First-principles data

[LAK on r2SCAN geometries] P42/mnm SnO2 with [Ce_Sn] = 1.7×10²¹ cm⁻³ (6.25% of Sn sites), periodically doped with neutral impurities, r2SCAN cell parameters from before doping, excluding SOC (remark: not checked against measurements): theoretical mean energy of the Ce f level in the gap (above the valence band edge) = 2.51 eV, theoretical bottom of the Ce f level in the gap (above the valence band edge) = 2.51 eV, theoretical top of the Ce f level in the gap (above the valence band edge) = 2.51 eV, filling of the Ce f level in the gap = 0.0 %, share on Ce of the Ce f level in the gap = 99 %